DFT results

Ti4CoAl7 in Imm2, -4.5% (001) biaxial strain by PBE -> cell length a 3.710 Å, lattice constant b 3.738 Å, lattice constant c 24.95 Å, mass density 4.216 g/cc, average nearest-neighbor distance 2.638 Å, d_min(Ti–first shell) 2.634 Å